Crystal; Theory; Signed vertical distance of Mn above the clean slab's top atoms [Å]; off-centre displacement of the manganese atom [Å]; Distance between Mn and the closest Ru atom [Å]; Atoms-in-molecules (AIM) charge of manganese [e]; Change in the slab's magnetic moment [μB]; Maximal displacement magnitude among host atoms [Å]
Ru(0001) with one Ru atom 2.1 Å below the surface replaced by Mn; rev-vdW-DF2; -2.04; 0.02; 2.52; 0.49; 0.7; 0.05